diamond cubic silicon (space group Fd-3m), Al_Si–Fe_i pair, charge +1, spin 2, about Cs symmetry, nucleus: Al with 4 Si at 2.37 to 2.51 Å and 1 Fe at 2.45 Å, part of the defect, 2.45 Å from the atom with the most spin | r2SCAN on HSE06 geometries (remark: the isotropic part lacks core polarization) | isotropic component of the aluminum-27 hyperfine interaction -0.70 MHz | axial hyperfine coupling constant b of ²⁷Al with A∥ = a + 2b 1.45 MHz
wurtzite AlN (space group P63mc), vacancy of N next to interstitial H, charge +1, spin 1/2, about C1 symmetry, nucleus: Al with 4 N at 1.88 to 1.90 Å, 3.02 Å from the atom with the most spin | PBEsol on HSE06 geometries (remark: this charge is never the stable one; the isotropic part lacks core polarization) | isotropic component of the aluminum-27 hyperfine interaction 17.4 MHz | axial hyperfine coupling constant b of ²⁷Al with A∥ = a + 2b 1.03 MHz
α-alumina, Si_Al–V_Al pair, charge -1, spin 1/2, about C1 symmetry, nucleus: Al with 6 O at 1.86 to 1.94 Å, 1.89 Å from the atom with the most spin | DFT-HSE06 (remark: the isotropic part lacks core polarization) | isotropic component of the aluminum-27 hyperfine interaction -19.5 MHz | axial hyperfine coupling constant b of ²⁷Al with A∥ = a + 2b 1.11 MHz
α-quartz silica, Al_Si–As_Si pair, charge -1, spin 1/2, about C1 symmetry, nucleus: Al with 4 O at 1.72 to 1.75 Å, part of the defect, 3.15 Å from the atom with the most spin | DFT-HSE06 (remark: this charge is never the stable one; the isotropic part lacks core polarization) | isotropic component of the aluminum-27 hyperfine interaction -1.73 MHz | axial hyperfine coupling constant b of ²⁷Al with A∥ = a + 2b -0.29 MHz